[DFT (r2SCAN)] Sc4Ru5Ga intermetallic [P4/mmm]: imaginary part of the interband dielectric function at 0.5 eV = 70, imaginary part of the interband dielectric function at 0.75 eV = 27, imaginary part of the interband dielectric function at 1 eV = 11, imaginary part of the interband dielectric function at 1.25 eV = 7.2, imaginary part of the interband dielectric function at 1.5 eV = 8.0, imaginary part of the interband dielectric function at 2 eV = 8.2
[DFT (r2SCAN)] LaMg6In4 [P-6m2]: imaginary part of the interband dielectric function at 3 eV = 13, imaginary part of the interband dielectric function at 5 eV = 2.7
[DFT (r2SCAN)] Sc2Pt2Sn intermetallic [P4/mbm]: imaginary part of the interband dielectric function at 0.5 eV = 40, imaginary part of the interband dielectric function at 0.75 eV = 39, imaginary part of the interband dielectric function at 1 eV = 45, imaginary part of the interband dielectric function at 1.25 eV = 40, imaginary part of the interband dielectric function at 1.5 eV = 29, imaginary part of the interband dielectric function at 2 eV = 18
[DFT (r2SCAN)] MgPd6Zn5 [Cmmm]: imaginary part of the interband dielectric function at 3 eV = 8.7, imaginary part of the interband dielectric function at 5 eV = 6.6
[DFT (r2SCAN)] MnBe12 [I4/mmm]: imaginary part of the interband dielectric function at 3 eV = 17, imaginary part of the interband dielectric function at 5 eV = 12
[DFT (r2SCAN)] SrAg3In intermetallic [Cm]: imaginary part of the interband dielectric function at 3 eV = 5.1, imaginary part of the interband dielectric function at 5 eV = 3.8
[DFT (r2SCAN)] Hf2MnRu intermetallic [P4/mmm]: imaginary part of the interband dielectric function at 3 eV = 15, imaginary part of the interband dielectric function at 5 eV = 13
[DFT (r2SCAN)] YGa2Si [P4/mmm]: imaginary part of the interband dielectric function at 3 eV = 14, imaginary part of the interband dielectric function at 5 eV = 6.2
[r²SCAN+rVV10] rubidium thallium antimonide (RbTlSb) [C2/m]: imaginary part of the interband dielectric function at 0.5 eV = 8.8, imaginary part of the interband dielectric function at 0.75 eV = 6.4, imaginary part of the interband dielectric function at 1 eV = 6.3, imaginary part of the interband dielectric function at 1.25 eV = 6.7, imaginary part of the interband dielectric function at 1.5 eV = 6.9, imaginary part of the interband dielectric function at 2 eV = 12
[DFT (r2SCAN)] silver iridium oxide (Ag2IrO5) [C2/c]: imaginary part of the interband dielectric function at 0.5 eV = 46, imaginary part of the interband dielectric function at 0.75 eV = 46, imaginary part of the interband dielectric function at 1 eV = 31, imaginary part of the interband dielectric function at 1.25 eV = 21, imaginary part of the interband dielectric function at 1.5 eV = 19, imaginary part of the interband dielectric function at 2 eV = 8.7
[DFT (r2SCAN)] La2AgAu4Al3 intermetallic [P-4m2]: imaginary part of the interband dielectric function at 3 eV = 6.4, imaginary part of the interband dielectric function at 5 eV = 7.2
[DFT (r2SCAN)] Y4Ag3Al intermetallic [P4/mmm]: imaginary part of the interband dielectric function at 3 eV = 8.9, imaginary part of the interband dielectric function at 5 eV = 4.6